First-principles data

With r²SCAN+rVV10, we obtain for β-Si3N4(0001) with 6.0 OH and 6.0 NH per nm², after adsorbing 1.3 HCl per nm² (1.50 nm² surface cell) (remark: a rebuilt layer, which a real surface needn't reach; from a provisional projection; the starting surface has a lower form) a mean ICOHP per H-N bond, added H with 1 N neighbors of -9.16 eV and an ICOBI bond index of the H–N bonds, averaged over added H with N coordination number 1 of 0.83.